Computed values

trigonal Cd6BeCoCr16S32 (P3m1)
functional: DFT-r2SCAN
G-modulus: 37 GPa
Young's modulus E: 98 GPa